Crystal, System, Theory, Bader charge of Zr (ground state) [e]
bare monoclinic ZrO2(-111), "surface Zr atom (bonded to 6 O and H, and to C of the adsorbate; 1.5 Å below the adsorbate-free surface's top heavy atom) beside intact adsorbed Hf(NEtMe)4, coverage 0.75 per nm²", r2SCAN on r2SCAN+rVV10 geometries, 2.61